Simulation summary

crystal & space group & case & functional & remark & result \\
\hline
H-transfer step from adsorbed CH3CH to the Rh(100) surface, CH3CH* → CH3C* + H* & - & - & optB88-vdW//rev-vdW-DF2 & not checked against measurements & reaction energy relative to isolated adsorbed species, without coadsorbate interactions -0.78 eV \\
HfZrO4 & Pc & Ta on Hf's site next to interstitial H, net spin 1 μB at charge -1 and 0 μB at charge -2, in a metastable form at charge -1 & r²SCAN + one-dimensional multiphonon theory with HSE06 coupling & such values missed their lab check badly, and real capture can be far faster & σ_n (direct multiphonon, 300 K, q = -1) 8.4e-17 cm² \\
wurtzite AlN with Zn on 8.33% of the cation sites and Sn on 8.33% of the cation sites & - & stress-free, one quasi-random Al40Zn4Sn4N48 cell, uniform polarization reversal through the layered hexagonal structure & DFT (PBEsol) & not checked against measurements & ferroelectric switching energy barrier 230.3 meV per formula unit; ΔE between final and initial polarization states, E_final − E_initial, with dopants kept on their original sites 2.8 meV per formula unit; P_s = ΔP/2 along the c axis 130.7 μC/cm2 \\
wurtzite GaN & P63mc & Mn on Ga's site next to interstitial F, charge +2, spin 1/2, about Cs symmetry, nucleus: Mn with 4 N at 1.56 to 1.90 Å, part of the defect and with the most spin & r²SCAN on HSE06 geometries & not checked against measurements; may be spin-contaminated & nuclear quadrupole coupling constant of ⁵⁵Mn -33.2 MHz \\
splitting of surface-bound H2O2 into surface-bound OOH and one hydrogen adatom on iridium (111) precovered with methylcyclopentadienyl at an areal density of 1.9 nm⁻² & - & 1.61 nm² cell & optB88-vdW//rev-vdW-DF2 & the same calculation in rev-vdW-DF2 missed its lab check on clean surfaces' barriers; an adsorbed state may be short-lived & transition-state energy relative to the separately adsorbed products 0.70 eV \\
amorphous In-Zn mixed oxide with a molar In-to-Zn ratio of 5:1 & - & O atom (bonded to 3 In; 3.46 Å from the defect) at interstitial H (charge +1; as a hydroxyl; nearest metals In at 2.6 Å, In at 2.8 Å, In at 2.9 Å, In at 2.9 Å and In at 3.1 Å) & DFT (r2SCAN) & not checked against measurements; a learned potential made the glass; without the cell's charged background, about 0.2 eV higher per unit of positive charge; with the core hole its sign may differ & ΔE_B(O 1s, initial state) with respect to the pristine-film O average -0.12 eV; initial-state contribution to the O 1s binding energy shift, referenced to the same atom with no defect present 0.11 eV \\
(111)-oriented silicon passivated with one hydrogen atom on each topmost atom & - & ordered monolayer of the alkene C13H27N (Si-H* + R-CH=CH2 → Si-CH2CH2R*, R = 11-aminoundecyl), 3.13 molecules per nm², 2 per cell & BEEF-vdW on rev-vdW-DF2 geometries & this kind of calculation missed its lab check; such changes were mostly too negative & surface-dipole contribution to the work function change on coating (vacuum-level step, no band bending) -1.35 eV \\
amorphous InGaZnO_x (In/Ga/Zn molar ratio 5/1/3) & - & In atom (bonded to 5 O; 2.69 Å from the defect) at an O vacancy holding one H (charge -1; as H on metal; the missing O was bonded to 3 In and 1 Zn; nearest metals In at 1.6 Å, In at 2.0 Å, Zn at 2.1 Å, In at 2.7 Å and In at 3.4 Å) & DFT (r2SCAN) & such values missed their lab check, which had only other elements; a learned potential made the glass; it may ionize in a larger cell; metals trap two of the electrons, and in HSE06 such forms are almost never as stable as charge +1 & ¹¹⁵In NMR quadrupolar coupling parameter C_Q -180 MHz; EFG asymmetry parameter η 0.78 \\